DFT results

formula & case & method & remark & result \\
\hline
reaction Ni(Cp)* → Ni* + (Cp)* on Al-terminated Ni2Al3(10-11) & - & optB88-vdW//rev-vdW-DF2 & the same calculation in rev-vdW-DF2 missed its lab check; a much lower path may exist & reaction barrier measured from the adsorbed reactant 1.36 eV \\
bond-breaking step (CH3)2NNH2* → CH3N(CH2)NH2* + H* on oxygen-precovered ruthenium (0001), 9.8 O nm⁻² & cell cross-section 1.02 nm^2 & optB88-vdW//rev-vdW-DF2 & the same calculation in rev-vdW-DF2 missed its lab check on clean surfaces' barriers & reaction barrier measured from the adsorbed reactant 1.17 eV; TS energy shift, covered minus clean surface, gas-referenced 0.24 eV \\
scission of surface-bound CH2OH into surface-bound CH2 and OH on the Al/Ru termination of RuAl(110) & - & optB88-vdW//rev-vdW-DF2 & the same calculation in rev-vdW-DF2 missed its lab check & reaction barrier measured from the adsorbed reactant 0.17 eV \\
the reaction MoO2F2* → MoOF2* + O* on Mo(110) precovered with 10.7 NH per nm² & 1.12 nm² cell & optB88-vdW//rev-vdW-DF2 & the same calculation in rev-vdW-DF2 missed its lab check on clean surfaces' barriers; the layer rearranges into a higher form than its reference, and a lower one may exist; the barrier may be too high, as the path starts above the reactants' lowest state; the saddle has no imaginary mode on a rigid slab; the saddle is mainly another motion than the bond's breaking & reaction barrier measured from the adsorbed reactant 0.73 eV \\
the reaction Rh(acac)(cod)* → Rh(acac)* + cod* on Rh(111) precovered with 0.6 acac per nm² & 1.57 nm² cell, acac: acetylacetonate, cod: 1,5-cyclooctadiene & optB88-vdW//rev-vdW-DF2 & the same calculation in rev-vdW-DF2 missed its lab check on clean surfaces' barriers; DFT didn't follow the whole path & reaction barrier measured from the adsorbed reactant 1.73 eV; transition-state energy referenced to the vapour-phase reactant -1.03 eV \\
the reaction CH3NC(CH3)O* → CH3CNCH3* + O* on Cu(111) & - & rev-vdW-DF2 & this method missed its lab check & reaction barrier measured from the adsorbed reactant 1.81 eV \\
the reaction Mo((CH3)3CN)2(N(CH3)2)2* → Mo((CH3)3CN)(N(CH3)2)2* + (CH3)3CN* on Si-terminated Mo3Si(110) & - & optB88-vdW//rev-vdW-DF2 & the same calculation in rev-vdW-DF2 missed its lab check; the barrier may be far too high, as the path may not begin at the reactant's lowest pose & reaction barrier measured from the adsorbed reactant 1.34 eV \\
dissociation of adsorbed SiF3CH3 into adsorbed CH3 and SiF3 on the (110) surface of tetragonal MoSi2, Mo/Si-terminated & - & optB88-vdW//rev-vdW-DF2 & the same calculation in rev-vdW-DF2 missed its lab check; DFT didn't follow the whole path & reaction barrier measured from the adsorbed reactant 0.95 eV; transition-state energy referenced to the vapour-phase reactant 0.47 eV \\